r2SCAN meta-GGA run on Ru on top of SiGe (001) finished: interfacial energy σ = -0.163 J m-2
r2SCAN meta-GGA run on Ca on top of Si (111) finished: interfacial energy σ = -1.73 J m-2
r2SCAN meta-GGA run on Rh on top of Ge (110) finished: interfacial energy σ = -1.39 J m-2
r2SCAN meta-GGA run on Ru on top of AlAs (110) finished: interfacial energy σ = 1.39 J m-2
r2SCAN meta-GGA run on Sn on top of GaAs (110) finished: interfacial energy σ = 0.547 J m-2
r2SCAN meta-GGA run on CoAl on top of ZnS (110) finished: interfacial energy σ = 1.09 J m-2
r2SCAN meta-GGA run on Be on top of InAlAs2 (110) finished: interfacial energy σ = 1.68 J m-2
r2SCAN meta-GGA run on Ru2Si on top of Si (110) finished: interfacial energy σ = -0.158 J m-2
r2SCAN meta-GGA run on HfB2 on top of InAlP2 (001) finished: interfacial energy σ = 1.30 J m-2
r2SCAN meta-GGA run on TiSi on top of InP (001) finished: interfacial energy σ = 0.551 J m-2
r2SCAN meta-GGA run on Cr on top of GaP (110) finished: interfacial energy σ = 1.10 J m-2
r2SCAN meta-GGA run on Sc on top of AlAs (001) finished: interfacial energy σ = -1.82 J m-2
r2SCAN meta-GGA run on Mo3Si on top of GaAs (001) finished: interfacial energy σ = 1.29 J m-2
r2SCAN meta-GGA run on Cu/W finished: interfacial energy γ = 1.34 J m-2, W_sep = 3.78 J m-2
r2SCAN meta-GGA run on Al on ZnTe(110) finished: interfacial energy σ = 0.830 J m-2
r2SCAN meta-GGA run on NiSi on top of AlSb (110) finished: interfacial energy σ = 0.926 J m-2
r2SCAN meta-GGA run on Ru on top of GaAs (001) finished: interfacial energy σ = 1.46 J m-2
r2SCAN meta-GGA run on NiSi2 on top of Ge (001) finished: interfacial energy σ = 0.885 J m-2
r2SCAN meta-GGA run on W on Cd2SeTe(110) finished: interfacial energy σ = 2.01 J m-2
r2SCAN meta-GGA run on Nb on top of Si (001) finished: interfacial energy σ = -0.592 J m-2
r2SCAN meta-GGA run on SrSi on top of Si (111) finished: interfacial energy σ = 0.494 J m-2
r2SCAN meta-GGA run on YAs on top of BP (110) finished: interfacial energy σ = 1.91 J m-2
r2SCAN meta-GGA run on Er5Si3 on Ge(001) finished: interfacial energy σ = -0.603 J m-2
r2SCAN meta-GGA run on ZrGe2 on Ge(001) finished: interfacial energy σ = 1.04 J m-2